At the DFT (PBEsol) level, rhombohedral Ni4Sb3Te5 [R3, no. 146] (compare: mixture) shows a V0 (PBEsol) of 20.55 Å³ per atom and an E_form at the PBEsol level of -0.247 eV/atom.